Computed values

[DFT (PBEsol)] triclinic Zn7Ga3 (space group P-1), Ga(Zn)⁰ defect (site 3 of 4), calculated in a cell of 30 atoms: density of states N(E) averaged over approximately E_F ± 0.4 eV = 0.290 states/eV per atom
[SCAN+rVV10] Ni5AlSe2, neutral Se-on-Ni antisite (10-fold site) in a sheet, 32-atom cell: density of states N(E) averaged over approximately E_F ± 0.4 eV = 0.538 states/eV per atom
[HSE06 hybrid DFT] tetragonal BaPdGeSi2 (space group I4mm), Pd(Si)⁰ defect, calculated in a cell of 45 atoms: density of states N(E) averaged over approximately E_F ± 0.4 eV = 0.298 states/eV per atom
[r2SCAN+SOC] tetragonal Ta2WRu9 (space group P4/mmm), Vac(Ru)⁰ defect (site 3 of 4), calculated in a cell of 48 atoms: density of states N(E) averaged over approximately E_F ± 0.4 eV = 1.008 states/eV per atom
[HSE06 hybrid DFT] tetragonal ordered Zr0.5Ti1.5Ge (space group I4mm): density of states N(E) averaged over approximately E_F ± 0.4 eV = 0.756 states/eV per atom
[r2SCAN meta-GGA] CoNiCu5 (space group I4mm): density of states N(E) averaged over approximately E_F ± 0.4 eV = 0.528 states/eV per atom, spin polarization around the Fermi energy = -44.39 %, largest single-site spin moment (m_max) = 1.969 Bohr magnetons
[WC] rhombohedral ordered Mg1.5Zn1.5La (space group R3m), Vac(Zn)⁰ defect (site 1 of 3), calculated in a cell of 32 atoms: density of states N(E) averaged over approximately E_F ± 0.4 eV = 0.503 states/eV per atom
[r2SCAN meta-GGA] HfTaSSe3 (space group P3m1), neutral Hf vacancy, 24-atom cell: density of states N(E) averaged over approximately E_F ± 0.4 eV = 0.602 states/eV per atom
[r2SCAN meta-GGA] cubic TiTa6W (space group Pm-3): density of states N(E) averaged over approximately E_F ± 0.4 eV = 0.911 states/eV per atom
[r2SCAN meta-GGA] orthorhombic NbRh (space group Pmma): density of states N(E) averaged over approximately E_F ± 0.4 eV = 0.862 states/eV per atom
[r2SCAN+SOC] orthorhombic Y2Co4GaGe3 (space group C222), Al(Ge) defect (4-fold site), 1 out of 9: density of states N(E) averaged over approximately E_F ± 0.4 eV = 0.731 states/eV per atom
[DFT-LDA] tetragonal Y2Sc3 (space group I4/mmm): density of states N(E) averaged over approximately E_F ± 0.4 eV = 1.718 states/eV per atom
[vdW-DF3-opt2] hexagonal TiNi2Al (space group P6_3/mmc), Zn(Al) defect, 1 out of 8: density of states N(E) averaged over approximately E_F ± 0.4 eV = 0.702 states/eV per atom
[r2SCAN meta-GGA] tetragonal Hf2VZn (space group P4/mmm), neutral vanadium-on-Zn antisite, calculated in a cell of 32 atoms: density of states N(E) averaged over approximately E_F ± 0.4 eV = 0.749 states/eV per atom, spin polarization around the Fermi energy = -31.52 %, net spin magnetization integrated over the cell = 21.65 Bohr magnetons, largest single-site spin moment (m_max) = 2.478 Bohr magnetons
[HSE06 hybrid DFT] monoclinic Sr3Pt7Au2 (space group C2/m), Pt(Au)⁰ defect, calculated in a cell of 36 atoms: density of states N(E) averaged over approximately E_F ± 0.4 eV = 0.420 states/eV per atom
[r2SCAN meta-GGA] Zr2MoWSi2 (space group C2/m): density of states N(E) averaged over approximately E_F ± 0.4 eV = 0.453 states/eV per atom, ΔE_mix vs. I4/mmm ZrMoSi and I4/mmm ZrWSi = 0.876 meV per atom
[DFT (PBEsol)] trigonal PdNiCuIn2 (space group P3m1), Vac(Ni)⁰ defect, calculated in a cell of 30 atoms: density of states N(E) averaged over approximately E_F ± 0.4 eV = 0.485 states/eV per atom
[r2SCAN meta-GGA] tetragonal Ta2MoMn (space group P4/mmm), Zr(Ta) defect, 1 out of 16: density of states N(E) averaged over approximately E_F ± 0.4 eV = 0.632 states/eV per atom
[HISS] Pd3AuTe8 (space group C2/m), As substituting for Au, 1 in 4: density of states N(E) averaged over approximately E_F ± 0.4 eV = 0.324 states/eV per atom
[r2SCAN+SOC] Ta3TiC2Sn2 (space group P3m1), neutral N interstitial, 32-atom cell: density of states N(E) averaged over approximately E_F ± 0.4 eV = 0.443 states/eV per atom
[r2SCAN+SOC] monoclinic ZrTi6Sn4 (space group C2/m), Al(Sn) defect (12-fold site), 1 out of 12: density of states N(E) averaged over approximately E_F ± 0.4 eV = 1.014 states/eV per atom
[optB88-vdW] Ti3Co2Au3 (space group P-62m), Cd substituting for Au, 1 in 9: density of states N(E) averaged over approximately E_F ± 0.4 eV = 0.738 states/eV per atom
[DFT-LDA] tetragonal NbCoAl5 (space group P4/mmm), Vac(Nb)⁰ defect, calculated in a cell of 28 atoms: density of states N(E) averaged over approximately E_F ± 0.4 eV = 0.408 states/eV per atom
[HSE06 hybrid DFT] tetragonal ordered Sr4As0.5P2.5 (space group I-4): density of states N(E) averaged over approximately E_F ± 0.4 eV = 0.738 states/eV per atom
[DFT (PBEsol)] orthorhombic Sc2Pd5Al (space group Pbam), Vac(Pd)⁰ defect (next to 2 Al, 6 Pd and 4 Sc), calculated in a cell of 32 atoms: density of states N(E) averaged over approximately E_F ± 0.4 eV = 0.484 states/eV per atom
[r2SCAN meta-GGA] hexagonal Ca6CuPdGa6Sn4 (space group P-62m): density of states N(E) averaged over approximately E_F ± 0.4 eV = 0.287 states/eV per atom
[HSE06 hybrid DFT] trigonal Au2Cu4Sn3Bi3 (space group P3m1): density of states N(E) averaged over approximately E_F ± 0.4 eV = 0.370 states/eV per atom
[HSE06 hybrid DFT] trigonal BaRuV2O8 (space group P-3m1), Ta(V) defect, 1 out of 6: density of states N(E) averaged over approximately E_F ± 0.4 eV = 0.001 states/eV per atom, net spin magnetization integrated over the cell = 6 Bohr magnetons, largest single-site spin moment (m_max) = 1.257 Bohr magnetons
[HSE06 hybrid DFT] monoclinic V2WMoSi8 (space group P2/m), Sn(Si) defect (next to 1 Mo, 5 Si, 2 V and 2 W), 1 out of 16: density of states N(E) averaged over approximately E_F ± 0.4 eV = 0.274 states/eV per atom
[r2SCAN+rVV10] Ni3N (space group P6322): density of states N(E) averaged over approximately E_F ± 0.4 eV = 0.652 states/eV per atom
[BLYP] triclinic Y8ZnAl2 (space group P-1), Lu(Y) defect (next to 2 Al, 10 Y and 1 Zn), 1 out of 24: density of states N(E) averaged over approximately E_F ± 0.4 eV = 1.116 states/eV per atom
[DFT (PBEsol)] tetragonal HfFePd6 (space group P4/mmm), Pd(Hf)⁰ defect, calculated in a cell of 32 atoms: density of states N(E) averaged over approximately E_F ± 0.4 eV = 0.846 states/eV per atom, spin polarization around the Fermi energy = -20.26 %, net spin magnetization integrated over the cell = 16.48 Bohr magnetons, largest single-site spin moment (m_max) = 3.294 Bohr magnetons